Q: What does a learned potential, on slabs that it relaxed and DFT didn't give for LiNbO3-type FeScO3?
A: The average surface energy of the equilibrium crystal shape from slabs relaxed with a machine-learned potential rather than DFT is 1.66 J/m2, the surface area share of the dominant form in the equilibrium morphology (slabs relaxed by ML potential, not DFT) is 46 %, the equilibrium morphology flatness from MLFF-optimised slabs without DFT re-optimisation is 1.03, the equilibrium morphology elongation (slabs optimised with an ML potential, not with DFT) is 1 and the Wulff particle sphericity Ψ (surface slabs relaxed by a machine-learning force field, not DFT) is 0.94.

Q: What does a learned potential, on slabs that it relaxed and DFT didn't give for the magnesium tin boride Mg3Sn2B4 (P-3m1, no. 164)?
A: The average surface energy of the equilibrium crystal shape from slabs relaxed with a machine-learned potential rather than DFT is 0.79 J/m2, the surface area share of the dominant form in the equilibrium morphology (slabs relaxed by ML potential, not DFT) is 58 %, the equilibrium morphology flatness from MLFF-optimised slabs without DFT re-optimisation is 2.83, the equilibrium morphology elongation (slabs optimised with an ML potential, not with DFT) is 1 and the Wulff particle sphericity Ψ (surface slabs relaxed by a machine-learning force field, not DFT) is 0.77.

Task: estimate the a learned potential, on slabs that it relaxed and DFT didn't result for MgIn2Te3 (R3m).
Answer: average surface energy of the equilibrium crystal shape from slabs relaxed with a machine-learned potential rather than DFT 0.35 J/m2, surface area share of the dominant form in the equilibrium morphology (slabs relaxed by ML potential, not DFT) 28 %, equilibrium morphology flatness from MLFF-optimised slabs without DFT re-optimisation 1.2, equilibrium morphology elongation (slabs optimised with an ML potential, not with DFT) 1 and Wulff particle sphericity Ψ (surface slabs relaxed by a machine-learning force field, not DFT) 0.93

Task: estimate the a learned potential, on slabs that it relaxed and DFT didn't result for LiNb6N3S6 (P-31m, no. 162).
Answer: average surface energy of the equilibrium crystal shape from slabs relaxed with a machine-learned potential rather than DFT 0.60 J/m2, surface area share of the dominant form in the equilibrium morphology (slabs relaxed by ML potential, not DFT) 49 %, equilibrium morphology flatness from MLFF-optimised slabs without DFT re-optimisation 2.53, equilibrium morphology elongation (slabs optimised with an ML potential, not with DFT) 1 and Wulff particle sphericity Ψ (surface slabs relaxed by a machine-learning force field, not DFT) 0.76

Task: estimate the a learned potential, on slabs that it relaxed and DFT didn't result for Cu2InAlSe3S (P1, no. 1).
Answer: average surface energy of the equilibrium crystal shape from slabs relaxed with a machine-learned potential rather than DFT 0.60 J/m2, surface area share of the dominant form in the equilibrium morphology (slabs relaxed by ML potential, not DFT) 17 %, equilibrium morphology flatness from MLFF-optimised slabs without DFT re-optimisation 1.01, equilibrium morphology elongation (slabs optimised with an ML potential, not with DFT) 1.33 and Wulff particle sphericity Ψ (surface slabs relaxed by a machine-learning force field, not DFT) 0.91

Task: estimate the a learned potential, on slabs that it relaxed and DFT didn't result for ScZr2Rh2 intermetallic (I4/mmm, no. 139).
Answer: average surface energy of the equilibrium crystal shape from slabs relaxed with a machine-learned potential rather than DFT 2.08 J/m2, surface area share of the dominant form in the equilibrium morphology (slabs relaxed by ML potential, not DFT) 30 %, equilibrium morphology flatness from MLFF-optimised slabs without DFT re-optimisation 1.02, equilibrium morphology elongation (slabs optimised with an ML potential, not with DFT) 1 and Wulff particle sphericity Ψ (surface slabs relaxed by a machine-learning force field, not DFT) 0.96

Q: What does a learned potential, on slabs that it relaxed and DFT didn't give for NaLiLa6Co4Zn2B4 (P4mm)?
A: The average surface energy of the equilibrium crystal shape from slabs relaxed with a machine-learned potential rather than DFT is 0.62 J/m2, the surface area share of the dominant form in the equilibrium morphology (slabs relaxed by ML potential, not DFT) is 68 %, the equilibrium morphology flatness from MLFF-optimised slabs without DFT re-optimisation is 4.18, the equilibrium morphology elongation (slabs optimised with an ML potential, not with DFT) is 1 and the Wulff particle sphericity Ψ (surface slabs relaxed by a machine-learning force field, not DFT) is 0.67.

Task: estimate the a learned potential, on slabs that it relaxed and DFT didn't result for GdInTeO6 (P321, no. 150).
Answer: average surface energy of the equilibrium crystal shape from slabs relaxed with a machine-learned potential rather than DFT 1.46 J/m2, surface area share of the dominant form in the equilibrium morphology (slabs relaxed by ML potential, not DFT) 49 %, equilibrium morphology flatness from MLFF-optimised slabs without DFT re-optimisation 1.01, equilibrium morphology elongation (slabs optimised with an ML potential, not with DFT) 1 and Wulff particle sphericity Ψ (surface slabs relaxed by a machine-learning force field, not DFT) 0.95

Task: estimate the a learned potential, on slabs that it relaxed and DFT didn't result for the gallium chromium oxide Ga3CrO6 (I-4m2, no. 119).
Answer: average surface energy of the equilibrium crystal shape from slabs relaxed with a machine-learned potential rather than DFT 1.19 J/m2, surface area share of the dominant form in the equilibrium morphology (slabs relaxed by ML potential, not DFT) 53 %, equilibrium morphology flatness from MLFF-optimised slabs without DFT re-optimisation 2.06, equilibrium morphology elongation (slabs optimised with an ML potential, not with DFT) 1 and Wulff particle sphericity Ψ (surface slabs relaxed by a machine-learning force field, not DFT) 0.79

Task: estimate the a learned potential, on slabs that it relaxed and DFT didn't result for the potassium copper indium sulfide KCuIn2S4 (I-42m, no. 121) (face: (0 0 1)).
Answer: average surface energy of the equilibrium crystal shape from slabs relaxed with a machine-learned potential rather than DFT 0.25 J/m2, surface area share of the dominant form in the equilibrium morphology (slabs relaxed by ML potential, not DFT) 59 %, equilibrium morphology flatness from MLFF-optimised slabs without DFT re-optimisation 1.32, equilibrium morphology elongation (slabs optimised with an ML potential, not with DFT) 1, Wulff particle sphericity Ψ (surface slabs relaxed by a machine-learning force field, not DFT) 0.81 and Wulff area fraction of {001} from slabs relaxed with a machine-learned potential and not with DFT 38 %

Task: estimate the a learned potential, on slabs that it relaxed and DFT didn't result for AgZnF4 (P21/c).
Answer: average surface energy of the equilibrium crystal shape from slabs relaxed with a machine-learned potential rather than DFT 0.42 J/m2, surface area share of the dominant form in the equilibrium morphology (slabs relaxed by ML potential, not DFT) 44 %, equilibrium morphology flatness from MLFF-optimised slabs without DFT re-optimisation 2, equilibrium morphology elongation (slabs optimised with an ML potential, not with DFT) 1.01 and Wulff particle sphericity Ψ (surface slabs relaxed by a machine-learning force field, not DFT) 0.84

Q: What does a learned potential, on slabs that it relaxed and DFT didn't give for the lithium cobalt phosphide LiCoP (P-62m, no. 189) (face: (0 0 1))?
A: The average surface energy of the equilibrium crystal shape from slabs relaxed with a machine-learned potential rather than DFT is 1.50 J/m2, the surface area share of the dominant form in the equilibrium morphology (slabs relaxed by ML potential, not DFT) is 48 %, the equilibrium morphology flatness from MLFF-optimised slabs without DFT re-optimisation is 1.25, the equilibrium morphology elongation (slabs optimised with an ML potential, not with DFT) is 1, the Wulff particle sphericity Ψ (surface slabs relaxed by a machine-learning force field, not DFT) is 0.96 and the Wulff area fraction of {001} from slabs relaxed with a machine-learned potential and not with DFT is 1 %.

Task: estimate the a learned potential, on slabs that it relaxed and DFT didn't result for Sc3C2Cl (P6_3/mmc, no. 194).
Answer: average surface energy of the equilibrium crystal shape from slabs relaxed with a machine-learned potential rather than DFT 1.21 J/m2, surface area share of the dominant form in the equilibrium morphology (slabs relaxed by ML potential, not DFT) 53 %, equilibrium morphology flatness from MLFF-optimised slabs without DFT re-optimisation 2.27, equilibrium morphology elongation (slabs optimised with an ML potential, not with DFT) 1 and Wulff particle sphericity Ψ (surface slabs relaxed by a machine-learning force field, not DFT) 0.80

Q: What does a learned potential, on slabs that it relaxed and DFT didn't give for KCa4Fe2TiSbO11 (P2_1, no. 4)?
A: The average surface energy of the equilibrium crystal shape from slabs relaxed with a machine-learned potential rather than DFT is 0.37 J/m2, the surface area share of the dominant form in the equilibrium morphology (slabs relaxed by ML potential, not DFT) is 77 %, the equilibrium morphology flatness from MLFF-optimised slabs without DFT re-optimisation is 6.15, the equilibrium morphology elongation (slabs optimised with an ML potential, not with DFT) is 1.05 and the Wulff particle sphericity Ψ (surface slabs relaxed by a machine-learning force field, not DFT) is 0.55.

Q: What does a learned potential, on slabs that it relaxed and DFT didn't give for BaHf6Ta2Sb4S24 (P-31m, no. 162)?
A: The average surface energy of the equilibrium crystal shape from slabs relaxed with a machine-learned potential rather than DFT is 0.29 J/m2, the surface area share of the dominant form in the equilibrium morphology (slabs relaxed by ML potential, not DFT) is 41 %, the equilibrium morphology flatness from MLFF-optimised slabs without DFT re-optimisation is 2.96, the equilibrium morphology elongation (slabs optimised with an ML potential, not with DFT) is 1 and the Wulff particle sphericity Ψ (surface slabs relaxed by a machine-learning force field, not DFT) is 0.74.

Task: estimate the a learned potential, on slabs that it relaxed and DFT didn't result for zincblende HgSe (F-43m, no. 216).
Answer: average surface energy of the equilibrium crystal shape from slabs relaxed with a machine-learned potential rather than DFT 0.30 J/m2, surface area share of the dominant form in the equilibrium morphology (slabs relaxed by ML potential, not DFT) 57 %, equilibrium morphology flatness from MLFF-optimised slabs without DFT re-optimisation 1, equilibrium morphology elongation (slabs optimised with an ML potential, not with DFT) 1 and Wulff particle sphericity Ψ (surface slabs relaxed by a machine-learning force field, not DFT) 0.93